Simulation summary

BaCu₁₀P₄ (C2/m) was studied in r2SCAN, where its average Bader charge of Ba equals 1.29 e, its average Bader charge of Cu equals 0.19 e and its average Bader charge of P equals -0.81 e.
Within r²SCAN+rVV10, BaCs₅I₆ (C2/m) is found to have a density of states at the Fermi level with spin-orbit coupling of 0.41 per eV per atom.
Ag₂Cs₂F₇Rb (I4/mmm) was studied in r2SCAN, where its minimum silver–fluorine bond distance d_min equals 2.13 Å, its minimum cesium–fluorine bond distance d_min equals 3.00 Å and its minimum rubidium–fluorine bond distance d_min equals 3.02 Å.
NSn₂Ti₄ (Pbam) was studied in r2SCAN, where its R(450 nm) equals 47 %, its R(550 nm) equals 50 %, its R(633 nm) equals 52 % and its R(650 nm) equals 53 %.
Within r2SCAN, GaMnPtZn (I4̄m2) is found to have a shear elastic modulus of 53.8 GPa, an elastic modulus of 144 GPa, a negative ratio of transverse to axial strain of 0.33, a density of 11.1 g/cc, a bulk modulus of 143 GPa and an elastic anisotropy (universal index) of 1.6.
Within r2SCAN, Co₂MnNPt (P4/mmm) is found to have a spectral position of the reflectivity minimum of 450 nm and a R_min at the reflectivity dip of 48 %.
Within r2SCAN, Ca₂O₄Ti (P2₁/c) is found to have a splitting of the top two valence bands of 0.00 eV.
Cl₁₂K₄Mn₃Sn (Im3̄m) was studied in r²SCAN+U+rVV10, where its magnitude of the spin contribution to the manganese magnetic moment in the presence of SOC equals 4.40 μ_B.